1. intermetallic CoPt (P-3m1, trigonal): PBEsol cell parameter a 2.659 Å, lattice parameter c 8.530 Å, ρ 16.15 g/cm3, average nearest-neighbor distance 2.502 Å, shortest Co–X distance (X in the first shell) 2.394 Å, longest Co bond length in the first coordination shell 2.659 Å; vs lab value: CoPt (phase not stated): density 15.7 g/cm³ (X-ray density)
2. HRhS2 (Pmn2_1, orthorhombic), +1.6% biaxial strain parallel to (010): HSE06+D3 cell parameter a 3.580 Å, lattice parameter b 7.660 Å, lattice parameter c 4.665 Å, ρ 4.363 g/cm3, average nearest-neighbor distance 1.852 Å, shortest Rh–X distance (X in the first shell) 2.363 Å